MoSSe (P-3m1) by GFN1-xTB (tight binding) (remark: doubtful: it relaxed to a cell whose proportions differ from the given one's by over 8%) => cell volume per atom 19.1 Å³ per atom
Ti2NbN3 (P-3m1) by LDA => calculated energy gap 0.00 eV